r2SCAN gives Sb substituting for Si (site 1 of 5) in CoNi4Si10 (space group C2/m) (1 of 30 replaced) a ΔE_sub of 2.18 eV.
PBEsol gives Nb substituting for Sc in ScZr3Ru4 (space group R-3m) (1 in 4) a ΔE_sub of 0.74 eV.
LDA predicts that Pd substituting for Rh in MgScRhZn (space group F-43m) (1 in 8) (remark: doubtful: it includes the strain energy of another functional's geometry) has a ΔE_sub of -0.27 eV.
LDA gives Li at a substitutional site in rhombohedral graphite (C) (space group R-3m) (1 of 50 replaced) (remark: doubtful: it includes the strain energy of another functional's geometry) a ΔE_sub of 6.98 eV.
PET-MAD-S 1.6 (machine-learned potential) gives F substituting for C in tetragonal C2Y (1 of 16 replaced) a ΔE_sub of -2.45 eV.
r²SCAN+rVV10 gives Cl substituting for N (next to 6 Hf) in CHf3N2Zr (space group R3m) (1 of 8 replaced) a ΔE_sub of 3.60 eV.
MS1 gives Tl substituting for In in AlGaInSb3 (space group P2) (1 of 4 replaced) (remark: doubtful: it includes the strain energy of another functional's geometry) a ΔE_sub of 0.46 eV.
PET-OMat-S (machine-learned potential) gives Al substituting for B (6-fold site) in oP10-B4Fe (1 of 32 replaced) a ΔE_sub of 2.38 eV.
MACE-MPA-0 (machine-learned potential) gives N substituting for C in LaRu2Zn2C (space group P4/mmm) (1 in 4) a ΔE_sub of -0.52 eV.
PBEsol gives Fe substituting for Co (site 2 of 4) in Co8InZr3 (space group P3m1) (1 of 24 replaced) a ΔE_sub of 0.12 eV.
HSE06 predicts that Zn substituting for Ag in Ag6BaSr2 (space group P6/mmm) (1 of 18 replaced) (remark: doubtful: it includes the strain energy of another functional's geometry) has a ΔE_sub of 0.07 eV.
PBEsol gives Sb substituting for Si in MgCu2SiS4 (space group I-42m) (1 in 4) a ΔE_sub of 2.52 eV.